Calculated properties

According to PBE, a two-dimensional crystal of WPtS₄ has a computed band gap of 0.00 eV.